Simulation summary

formula & system & method & remark & result \\
\hline
(V_N + F) near the interface of polar-oriented GaN with overlying Si3N4 & 1.2 Å inside the a-Si3N4 layer, measured from interface 1 with the Ga-face (0001) of GaN & r2SCAN & one site in one model; not checked against measurements & E_bind of F (isolated-atom reference, positive = stable against loss of the atom), same charge +2 with and without the atom 6.71 eV; E_bind of F (isolated-atom reference, positive = stable against loss of the atom), same charge +1 with and without the atom 4.74 eV; E_bind of F (isolated-atom reference, positive = stable against loss of the atom), same charge 0 with and without the atom 5.41 eV; energy released on binding a free F atom when E_F lies at the top of the GaN valence band 6.21 eV; F binding energy relative to the gas-phase atom (positive when bound, E_F midway between the VBM and CBM of GaN) 5.52 eV; fluorine binding energy referenced to the isolated atom in the n-type limit (Fermi energy at the CBM of GaN, positive if favorable) 5.35 eV \\
an O vacancy with added F near the interface of monoclinic HfO2(001) on amorphous SiO2 & 6.2 Å into the amorphous SiO2 from interface 1 & r2SCAN & one site in one model; not checked against measurements & E_bind of F (isolated-atom reference, positive = stable against loss of the atom), same charge +1 with and without the atom 7.00 eV; E_bind of F (isolated-atom reference, positive = stable against loss of the atom), same charge 0 with and without the atom 3.71 eV; binding energy (positive if bound) relative to a free F atom (Fermi level at mid-gap of monoclinic HfO2) 5.23 eV; binding energy (positive if bound) relative to a free F atom (Fermi level at the CBM of monoclinic HfO2) 4.66 eV \\